Simulation summary

Calculations on La5LuO9 in R3, No. 146 with HSE06 yield a computed direct band gap of 5.519 eV. With HSE06@PBE, we obtain for CsBiF6 (caesium hexafluorobismuthate) in R-3, No. 148 a computed direct band gap of 5.067 eV.